With rev-vdW-DF2, we obtain for an ordered monolayer of the amine C18H39N (R-NH2 → RNH2*, R = octadecyl) on clean (001) surface of monoclinic ZrO<sub>2</sub> (3.73 molecules per nm², 1 per cell) (remark: this kind of calculation missed its lab check; such tilts were far too large) a tilt of the tails from the surface normal of 49 degrees.
Calculations on an ordered monolayer of the phosphonic acid C6H2F5O3P (R-PO(OH)2 → RPO3H* + ½ H2, R = pentafluorophenyl) on bare Ag(111) (2.78 molecules per nm², 1 per cell) with rev-vdW-DF2 (remark: this kind of calculation missed its lab check; such tilts were far too large) yield a tilt of the tails from the surface normal of 36 degrees.
Calculations on an ordered monolayer of the carboxylic acid C12H24O3 (R-COOH → RCOO* + ½ H2, R = 11-hydroxyundecyl) on pristine TiN(100) (3.74 molecules per nm², 1 per cell) with rev-vdW-DF2 (remark: this kind of calculation missed its lab check; such tilts were far too large) yield a tilt of the tails from the surface normal of 49 degrees.